DFT results

We ran r²SCAN+rVV10 on a w-GaN(0001) capacitor with SrO-terminated SrVO3(001) electrodes under short-circuit boundary conditions (8 cation planes thick, cubic perovskite SrVO3 strained to fit the film, abrupt single-domain model, at the interface that the polarization points toward) (remark: not checked against measurements; an electrode reconstructed) and found that its number of contacts per unit area between film Ga and electrode O atoms is 6.8 per nm², its length of the shortest contact between gallium in the film and oxygen in the electrode is 1.89 angstrom, its mean interfacial bond length between film Ga and electrode O is 1.90 angstrom, its number of contacts per unit area between film Ga and electrode Sr atoms is 20.5 per nm², its length of the shortest contact between gallium in the film and strontium in the electrode is 2.87 angstrom and its mean interfacial bond length between film Ga and electrode Sr is 3.37 angstrom.